First-principles data

Formula  Space group  Functional  Result
Ba₁₁As₄Se₅  C2  DFT-r2SCAN  modulus of elasticity in shear 18 GPa; Young's modulus E 46 GPa
Sr₄HfIr₂TaO₁₂  P-1  DFT-r2SCAN  density ρ 8.36 g cm⁻³; decomposition energy (negative if stable) 12 meV per atom; atomization energy per atom 6.20 eV atom⁻¹; density of states at the Fermi level 0.29 per eV per atom
(001) Ba₅O₄ surface  I4/m  DFT-r2SCAN  surface energy per unit area 0.3 J/m2
A15 Zr₃Au  -  LAK  formation energy per atom -0.3 eV atom⁻¹
TaNbCu₂Al₂  Amm2  DFT-r2SCAN  formation energy per atom -0.3 eV atom⁻¹
Zr₈O₂N₇  R-3m  DFT-r2SCAN  formation energy per atom -2.2 eV atom⁻¹
Na2Lu4Si8PN17  Cm  DD-r2SCANH with spin-orbit coupling  calculated bandgap energy 4.5 eV
Mg₇Fe₂O₉  C2/m  r2SCAN+U  magnetic moment 0.0 Bohr magnetons per atom
Sr₂PdPtO₆  P2₁/m  r2SCAN+rVV10  mean atomic volume 14 Å³ per atom
BaSrTiO₄  Pnma  DFT-HSE06  calculated smallest direct gap 3.59 eV; calculated band-gap energy (incl. SOC) 3.46 eV
(201) CaTa₂O₆ surface  Pnma  DFT-r2SCAN  IP 6.3 eV
Ca₅Ag₂Sn₄  Pbam  DFT-r2SCAN  bulk modulus 41 GPa